Computed values

Formula  Space group  System  Functional  Remark  Result
MgGeTeO6  P-31c  at 600 K  r2SCAN  -  median speed of the phonons responsible for heat conduction along the easiest heat-flow direction 3.1 km/s; median τ_ph (heat carriers, highest-κ direction) 4.1 ps
BiGaO2S  P4mm  -  r2SCAN  signs depend on the cell's orientation  r51^ion 7.62 pm/V; r13^ion 4.19 pm/V; r33^ion 0.99 pm/V
YAuO3  P21/m  -  r2SCAN  -  maximum polar LO phonon wavenumber 710 cm-1
Sr2PdO3  Immm  -  r2SCAN  -  modulus of volume elasticity 105 GPa
KYbS2  R-3m  at 300 K  r2SCAN  -  median speed of the phonons responsible for heat conduction along the easiest heat-flow direction 1.5 km/s; median τ_ph (heat carriers, highest-κ direction) 20 ps
CaMg(PO4)F  C2/c  holes  r2SCAN with spin–orbit coupling  The holes are so heavy that they may hop rather than move in bands, which the calculation assumes  largest ratio of power factor to scattering time at room temperature 20 ×10¹⁰ W/(m K² s); largest ratio of power factor to scattering time at 600 K 25 ×10¹⁰ W/(m K² s)
Bi2TiO5  Cmc21  holes  r2SCAN with spin–orbit coupling  -  thermopower S with 1e+18 carriers/cm³ at 900 K 806 μV K⁻¹; thermopower S with 1e+19 carriers/cm³ at 900 K 608 μV K⁻¹; thermopower S with 1e+20 carriers/cm³ at 900 K 410 μV K⁻¹; thermopower S with 1e+21 carriers/cm³ at 900 K 218 μV K⁻¹
CuSnOS  P4/nmm  -  r2SCAN+rVV10  has imaginary modes  frequency of the most unstable phonon mode -106 cm-1; highest lattice vibrational frequency 652 cm-1